DFT results

Compound & Space group & Case & Method & Remark & Result \\
\hline
amorphous multicomponent oxide with In, Ga and Zn cations in a mole ratio of 1:1:2 & - & O atom (bonded to 1 Ga and 3 Zn; 3.69 Å from the defect) at an O vacancy holding two H (charge 0; as two H on metals; the missing O was bonded to 1 Ga and 2 Zn; nearest metals Ga at 1.9 Å, Zn at 1.9 Å, Zn at 2.1 Å, Zn at 3.1 Å and Ga at 3.3 Å) & LAK on r²SCAN geometries & such values missed their lab check; a learned potential made the glass & ¹⁷O quadrupole coupling C_Q (eQV_zz/h) 1.83 MHz \\
amorphous In-Ga-Zn oxide (In:Ga:Zn = 2:1:3) & - & 12 Ga atoms, defect-free, quenched sample 3 & HSE06 on r²SCAN geometries & such values missed their lab check; a learned potential made the glass & absolute gallium-71 quadrupolar coupling C_Q averaged over all gallium atoms 14.1 MHz; magnitude of the ⁷¹Ga quadrupole coupling constant C_Q averaged over the 9 atoms with 4 O nearest neighbors 14.3 MHz; magnitude of the ⁷¹Ga quadrupole coupling constant C_Q averaged over the 3 atoms with 5 O nearest neighbors 13.4 MHz \\
wet-etch step in which aqueous F⁻ breaks the Ge-Si bond of the SiGe cluster model Ge(OH)$_2$F-SiH$_3$ & - & with 3 extra explicit water molecules and 1 M etchant, via an associative route & r²SCAN-D4/SMD//B3LYP-D4 & this method missed its lab check & first transition-state free energy referenced to the reactants at infinite separation (germanium–fluorine bond formation, 25 °C) 4.2 kJ/mol \\
hexagonal TaN (tantalum nitride) & No. 189 & cleavage along the (10$\bar{1}$0) plane, ε-phase, cleavage through a 1.50 Å interlayer gap giving mixed Ta–N and pure Ta terminations & r²SCAN+rVV10 on r²SCAN geometries & not checked against measurements; r2SCAN probably overstates the clean faces' magnetism & ideal work of separation W$_{sep}$ to create two unrelaxed surfaces 7.89 J/m^2; ideal cleavage strength (rigid separation, estimated at the opening where the r2SCAN stress peaks) 59.6 GPa \\
In/Y co-substituted wurtzite AlN with cation-site fractions of 16.7% In and 16.7% Y & - & stress-free, one Al$_{32}$In$_8$Y$_8$N$_{48}$ SQS, homogeneous ferroelectric reversal along the path through the layered-hexagonal nonpolar reference & r2SCAN meta-GGA & the same calculation in r2SCAN+rVV10 missed its lab check; real films switch at far lower fields & intrinsic coercive field from the maximum slope of the switching path, forward 28.9 MV/cm; E$_c$,int from the path's maximum slope, backward direction 29.5 MV/cm \\
vacancy-mediated diffusion of substitutional Mo paired with a vacancy on the Ni sublattice along the Σ3 (112)[1$\bar{1}$0] symmetric tilt boundary of CsCl-type NiAl & - & - & DFT (PBEsol) & not checked against measurements & segregation energy of the defect from the NiAl lattice interior (negative = trapped at the boundary) -0.37 eV \\
cubic Cr$_3$Si (chromium silicide) & No. 223 & random distribution of chromium vacancies, starting from ferromagnetic order, with defects on 8% of chromium positions, or 6.2 out of 100 sites in the crystal & r²SCAN on PBEsol geometries & from only one cell; some moments ended antiparallel, which may not be the lowest order; this functional tends to overestimate metals' moments & average local moment magnitude 0.47 μB; largest local magnetic moment magnitude 1.86 μB \\
vapor-phase SiF$_2$ insertion into a bond of BBr$_3$ producing BBr$_2$SiBrF$_2$ & - & - & PW6B95-D3(BJ)//ωB97X-D3(BJ) & the same calculation in ωB97M-V missed its lab check on activation energies & activation enthalpy at 298 K relative to the separated reactants on the singlet surface 3.2 kJ/mol \\
SiH3N(CH3)2 adsorbed on Si-terminated PtSi(011) (axes b < a < c) precovered with 15.8 Si per nm² & - & 1.58 nm² cell & r²SCAN+rVV10//rev-vdW-DF2 & the same calculation in rev-vdW-DF2 missed its lab check on clean surfaces; the surface itself rearranges; the search may have missed a lower arrangement of the layer & E$_{ad}$ (negative = bound) -1.16 eV; adsorption energy penalty vs. the clean surface (positive = weaker binding) 0.46 eV \\
amorphous In-Ga oxide (In:Ga = 1:2) & - & Ga atom (bonded to 5 O; 2.84 Å from the defect) at an O vacancy holding one H (charge +1; as H on metal; the missing O was bonded to 1 In and 2 Ga; nearest metals Ga at 1.9 Å, In at 2.3 Å, Ga at 2.5 Å, Ga at 2.8 Å and Ga at 3.5 Å) & HSE06 on r²SCAN geometries & such values missed their lab check; a learned potential made the glass & NQCC C_Q for Ga-71 10.1 MHz \\
reaction Al(CH3CH(CH2)CH3)3* → Al(CH3CH(CH2)CH3)2* + CH3CH(CH2)CH3* on Al/Sc-terminated Al3Sc(111) precovered with 2.0 (MeCp) per nm² & - & simulation cell of 2.03 nm² in the surface plane & rev-vdW-DF2 & this method missed its lab check on clean surfaces' barriers; the surface itself rearranges; any barrier to entering the layer is left out & energy of the activated complex relative to the reactant in the gas phase -0.94 eV \\
clean Mo(110) & - & Al atom (bonded to 3 H and N, and to 3 Mo of the surface) of intact adsorbed AlH3(NMe3), adsorbed at an areal density of 0.89/nm² & r²SCAN ΔSCF on r²SCAN+rVV10 geometries & not checked against measurements; at best metastable, as a reacted form is lower & core-level Al 2p3/2 binding-energy shift (relative to Al bonded to 3 H and N in gaseous AlH3(NMe3), after adding the adsorbate-free surface's work function) -0.64 eV; initial-state part of the Al 2p3/2 shift (relative to Al bonded to 3 H and N in gaseous AlH3(NMe3), after adding the adsorbate-free surface's work function) 2.34 eV; final-state (screening) part of the Al 2p3/2 shift (relative to Al bonded to 3 H and N in gaseous AlH3(NMe3), after adding the adsorbate-free surface's work function) -2.98 eV \\